Calculated properties

We ran PBEsol on HSE06 geometries on the point defect Zr(Y) in bixbyite Y2O3 (charge 0, spin 1/2, on the Y site with 6 O at a mean 2.28 Å, about C3 symmetry, nucleus: Y with 6 O at 2.25 to 2.32 Å, 3.5 Å from the atom with the most spin, mean of 3 alike) (remark: hardly checked against measurements for such a metal; the isotropic part lacks core polarization) and found that its isotropic part of the ⁸⁹Y hyperfine tensor is -5.03 MHz and its Y-89 axial HFCC b (A∥ = a_iso + 2b) is -0.09 MHz.